formula & space group & theory & remark & result \\
\hline
C21H13CdNO4 & P-1 & r²SCAN+rVV10 & - & electrons per atom (filled shells, N 2p) 3.6; band centre from the valence band top (filled shells, N 2p) -4.30 eV; electrons per atom (filled shells, H 1s) 0.7; band centre from the valence band top (filled shells, H 1s) -5.74 eV; electrons per atom (filled shells, Cd 4d) 10; band centre from the valence band top (filled shells, Cd 4d) -6.43 eV \\
KCa(NH$_{2}$)$_{3}$ & P2$_{1}$/c, no. 14 & r2SCAN meta-GGA & - & bulk modulus 18 GPa \\
Rh2O2F3 & C2/c & r2SCAN meta-GGA & metallic, and in good metals electrons carry most of the heat & bulk over shear modulus 2.23; longitudinal sound speed 5.88 km/s; transverse sound speed 3.11 km/s; mean sound speed 3.48 km/s; Debye temperature 466 K; minimum lattice thermal conductivity 1.4 W/(m K) \\
Pd2Zn13 & C2/m & r2SCAN meta-GGA & - & colour CIELAB (L*) 86; colour CIELAB (a*) 1; colour CIELAB (b*) 1; colour CIELAB (C*) 2 \\
Na2YSbTe4 & P2/m & r²SCAN+rVV10 & - & hole mass (at 11° from a) 0.17 m_e; hole mass (at 11° from the normal to the ab plane) 0.75 m_e; hole mass (along b) 0.89 m_e \\
Zr6TiGa2 & P-62m & r2SCAN meta-GGA & - & electrons per atom (filled shells, Ga 4p) 2.5; band centre from the Fermi level (filled shells, Ga 4p) -1.82 eV \\
In5Al & I4/mcm & r2SCAN meta-GGA & - & resistivity times mean free path along worst axis 12.0 ×10⁻¹⁶ Ω m² \\
Ag$_{2}$Rh$_{2}$TiS$_{6}$ & C2/m, no. 12 & r2SCAN meta-GGA & - & electron effective mass 1.00 m_e \\
Zn2P4O12·8H2O & P-1 & r2SCAN meta-GGA & - & electron effective mass 0.51 m_e \\
TeSe$_{2}$ & P$\bar{3}$m1, no. 164 & r²SCAN+rVV10 & - & shear modulus 19.0 GPa; Young's modulus 47.2 GPa; Poisson ratio 0.24; density 5.76 g/cm³; hydrostatic bulk modulus 26.4 GPa; universal anisotropy index 2.3 \\
YZrGa$_{4}$ & Immm, no. 71 & r2SCAN meta-GGA & - & absorption of a small sphere in water (400 to 700 nm) 12 μm²/μm³; absorption of a small sphere in water (700 to 1350 nm) 5.0 μm²/μm³ \\
Sr2Pt2Zn & C2/c & r2SCAN meta-GGA & - & quadrupole coupling size (Zn) 21.6 MHz; highest NQR line (Zn) 6.31 MHz \\
BaAlIrO$_{6}$ & P312, no. 149 & r2SCAN meta-GGA & elastically unstable & density 5.85 g/cm³ \\
ordered Ba$_{0.2}$Sr$_{0.8}$NbO$_{3}$ & P4/mmm, no. 123 & r2SCAN meta-GGA & - & nearest neighbours (Nb–O) 2.01 Å; nearest neighbours (Sr–O) 2.82 Å; nearest neighbours (Ba–O) 2.86 Å \\
BaNiF$_{5}$ & P2$_{1}$2$_{1}$2$_{1}$, no. 19 & r²SCAN+U & - & shear modulus 26.7 GPa; Young's modulus 69.0 GPa; Poisson ratio 0.29; density 5.10 g/cm³; hydrostatic bulk modulus 53.3 GPa; universal anisotropy index 0.79 \\
LaRhGe3 & I4mm & r2SCAN meta-GGA & - & plasma frequency 3.97 eV; rms Fermi velocity 6.17 ×10⁵ m/s; resistivity times mean free path 20.0 ×10⁻¹⁶ Ω m²; lowest plasma frequency 3.89 eV; highest plasma frequency 4.15 eV; resistivity times mean free path along best axis 17.4 ×10⁻¹⁶ Ω m² \\
Ca$_{5}$Sn$_{4}$ & C2/m, no. 12 & r2SCAN meta-GGA & - & resistivity times mean free path along worst axis 161 ×10⁻¹⁶ Ω m² \\
Cs6BrF5 & C2/m & r²SCAN+rVV10 shifted to the HSE06 gap & - & refractive index at long wavelengths 1.57; electronic permittivity 2.47; refractive index at 589 nm 1.59; birefringence at long wavelengths 0.003; birefringence at 589 nm 0.003; Abbe number 58 \\
Hf4AlC3 & P63/mmc & r2SCAN meta-GGA & - & states at Fermi level with spin-orbit coupling 0.16 per eV per atom; cohesive energy with spin-orbit coupling 7.26 eV/atom \\
KGaH$_{2}$ & Cmcm, no. 63 & r2SCAN meta-GGA & - & elastic constant (C11) 37.6 GPa; elastic constant (C12) 6.9 GPa; elastic constant (C13) 13.1 GPa; elastic constant (C22) 34.7 GPa; elastic constant (C23) 9.6 GPa; elastic constant (C33) 74.6 GPa \\
LiThPt$_{2}$Ga$_{2}$ & P$\bar{3}$m1, no. 164 & r2SCAN meta-GGA & - & absorption of a small sphere in water (400 to 700 nm) 23 μm²/μm³; absorption of a small sphere in water (700 to 1350 nm) 4.6 μm²/μm³ \\
Ca3Pd & Pnma & r2SCAN meta-GGA & - & nearest neighbours (Ca–Pd) 2.88 Å \\
Sr$_{2}$Ir$_{2}$Sn & C2/c, no. 15 & r2SCAN meta-GGA & - & mean Bader basin volume (Sr) 19.2 Å³; mean Bader basin volume (Ir) 29.5 Å³; mean Bader basin volume (Sn) 26.5 Å³ \\
LaIrIn$_{4}$ & Cmcm, no. 63 & r2SCAN meta-GGA & - & electrons per atom (filled shells, La 5d) 2.2; band centre from the Fermi level (filled shells, La 5d) -2.30 eV; electrons per atom (filled shells, La 4f) 0.2; band centre from the Fermi level (filled shells, La 4f) -1.41 eV; electrons per atom (filled shells, Ir 5d) 8.1; band centre from the Fermi level (filled shells, Ir 5d) -2.44 eV \\